Simulation summary

[r2SCAN meta-GGA] Mg2Cu3Si [P63/mmc]: energy below which phonons contribute half of the electrical resistivity at 77 K = 17 meV
[PBEsol+SOC] BaPtP [P213, No. 198]: energy below which phonons contribute half of the electrical resistivity at 77 K = 11 meV